DFT results

At the r2SCAN meta-GGA level, Pb$_{3}$Cu$_{3}$(PO$_{4}$)$_{4}$ (C2/c) shows a volume per atom of 14 Å3/atom.
At the r2SCAN meta-GGA level, Ca$_{2}$CoRhN$_{2}$ (Pmmm) shows a density of states at the Fermi level of 0.32 per eV per atom.
According to r²SCAN+rVV10, Tl2CeAg2Te4 (C2/m) has a minimum Ag–Te interatomic distance of 2.81 Å, a minimum Ce–Te interatomic distance of 3.09 Å and a minimum Tl–Te interatomic distance of 3.39 Å.
According to r²SCAN+rVV10, the 121Sb Mössbauer spectrum of K3SbSe3 (P213) has a Sb Mössbauer isomer shift with respect to InSb of -2.86 mm/s, an e²qQ for Sb of 10.20 mm/s, an electric field gradient V$_{zz}$ at Sb of -23.3 ×10²¹ V/m² and an EFG asymmetry parameter η at the Sb site of 0.00.
According to r2SCAN meta-GGA, DyNiSn (P-62m) has a Dy 5d orbital occupancy per atom of 2.3, a centre of gravity of the occupied Dy 5d states with respect to the Fermi energy of -2.40 eV, a Ni 3d orbital occupancy per atom of 8.9, a centre of gravity of the occupied Ni 3d states with respect to the Fermi energy of -1.85 eV, a Sn 5s orbital occupancy per atom of 1.3 and a centre of gravity of the occupied Sn 5s states with respect to the Fermi energy of -7.92 eV.
At the r²SCAN+U level, CaCrTi(PO$_{4}$)$_{3}$ (R3c) shows a net magnetization of 0.0 μ_B/atom.
According to r²SCAN+rVV10, Fr4AmO4 (C2/m) has a theoretical smallest direct band-gap energy E$_{g}$,dir of 0.58 eV and a theoretical band gap including spin-orbit coupling of 0.42 eV.
At the r2SCAN meta-GGA level, NiZnP (F-43m) shows a bare intraband plasma frequency ħω_p of 6.48 eV, a lowest bulk plasmon energy of 1.74 eV, a transparency bandwidth above the plasmon resonance of 0.00 eV, a solar absorptance α$_{s}$ (opaque) of 41 %, a VLT (10 nm film) of 43 % and an avg. Im ε$_{inter}$ for λ from 800 to 2500 nm of 4.8.
At the r2SCAN meta-GGA level, RhF3 (R-3c) shows a Rh 4d orbital occupancy per atom of 7.0, an occupied Rh 4d band centre relative to the VBM of -2.25 eV, a F 2p orbital occupancy per atom of 5.5 and an occupied F 2p band centre relative to the VBM of -5.02 eV.
According to r2SCAN meta-GGA, tetragonal NdPd2O4 (I4_1/a) has an absorption cross section per unit volume of a small sphere in water from 400 to 700 nm of 5.0 μm²/μm³ and an absorption cross section per unit volume of a small sphere in water from 700 to 1350 nm of 15 μm²/μm³.
According to r²SCAN+U, TlAgPuCl5 (C2/c) has a minimum Ag–Cl interatomic distance of 2.57 Å, a minimum Pu–Cl interatomic distance of 2.71 Å and a minimum Tl–Cl interatomic distance of 3.15 Å.
According to r2SCAN meta-GGA, ScZrPt$_{4}$Ga$_{2}$ (P-6m2) has a bulk modulus K of 177 GPa.